Calculated properties

Rb3Tb3ZrS8 [R-3m, rhombohedral]; r²SCAN+rVV10; m* of holes parallel to the (001) plane 0.60 m_e; hole effective mass along the c axis 10 m_e
Sc3Pd2Al7 [R-3m]; r2SCAN; reflectivity (450 nm) 51 %; reflectivity (550 nm) 52 %; reflectivity (633 nm) 52 %; reflectivity (650 nm) 52 %